{"compound": "BiRuTe", "space_group": "P21/c", "method": "r2SCAN meta-GGA", "max. phonon frequency [cm-1]": 259, "highest LO phonon frequency at Γ [cm-1]": 259, "arithmetic mean of the phonon frequencies [cm-1]": 147, "equivalent Debye temperature for the first phonon frequency moment [K]": 282, "width of the widest forbidden frequency range between phonon bands [cm-1]": 7, "E_ZPE [meV/atom]": 27.3}
{"compound": "NiCu2SiO5", "space_group": "C2/m", "method": "r2SCAN+U", "max. phonon frequency [cm-1]": 1017, "highest LO phonon frequency at Γ [cm-1]": 1001, "arithmetic mean of the phonon frequencies [cm-1]": 405, "equivalent Debye temperature for the first phonon frequency moment [K]": 776, "width of the widest forbidden frequency range between phonon bands [cm-1]": 188, "E_ZPE [meV/atom]": 75.3}
{"compound": "Be3Ta", "space_group": "R-3m", "method": "r2SCAN meta-GGA", "max. phonon frequency [cm-1]": 735, "arithmetic mean of the phonon frequencies [cm-1]": 424, "equivalent Debye temperature for the first phonon frequency moment [K]": 814, "width of the widest forbidden frequency range between phonon bands [cm-1]": 116, "E_ZPE [meV/atom]": 78.9, "specific heat cv at 298 K [J/g·K]": 0.335}
{"compound": "Ca5Al2Si2N8", "space_group": "Pbcn", "method": "r2SCAN meta-GGA", "max. phonon frequency [cm-1]": 992, "highest LO phonon frequency at Γ [cm-1]": 992, "arithmetic mean of the phonon frequencies [cm-1]": 421, "equivalent Debye temperature for the first phonon frequency moment [K]": 808, "width of the widest forbidden frequency range between phonon bands [cm-1]": 32, "E_ZPE [meV/atom]": 78.4}
{"compound": "InBiS3", "space_group": "P21/m", "method": "r2SCAN+rVV10", "max. phonon frequency [cm-1]": 311, "arithmetic mean of the phonon frequencies [cm-1]": 168, "equivalent Debye temperature for the first phonon frequency moment [K]": 322, "width of the widest forbidden frequency range between phonon bands [cm-1]": 0, "E_ZPE [meV/atom]": 31.2, "specific heat cv at 298 K [J/g·K]": 0.278}
{"compound": "WZrBaO6", "space_group": "P-31c", "method": "r2SCAN meta-GGA", "max. phonon frequency [cm-1]": 794, "arithmetic mean of the phonon frequencies [cm-1]": 346, "equivalent Debye temperature for the first phonon frequency moment [K]": 664, "width of the widest forbidden frequency range between phonon bands [cm-1]": 70, "E_ZPE [meV/atom]": 64.3, "specific heat cv at 298 K [J/g·K]": 0.338}
{"compound": "ScVO4", "space_group": "Cmcm", "method": "r2SCAN meta-GGA", "max. phonon frequency [cm-1]": 1016, "highest LO phonon frequency at Γ [cm-1]": 1016, "arithmetic mean of the phonon frequencies [cm-1]": 405, "equivalent Debye temperature for the first phonon frequency moment [K]": 778, "width of the widest forbidden frequency range between phonon bands [cm-1]": 144, "E_ZPE [meV/atom]": 75.4}
{"compound": "NaVS2O8", "space_group": "C2/m", "method": "r2SCAN+U", "max. phonon frequency [cm-1]": 1316, "arithmetic mean of the phonon frequencies [cm-1]": 494, "equivalent Debye temperature for the first phonon frequency moment [K]": 948, "width of the widest forbidden frequency range between phonon bands [cm-1]": 170, "E_ZPE [meV/atom]": 91.9, "specific heat cv at 298 K [J/g·K]": 0.733}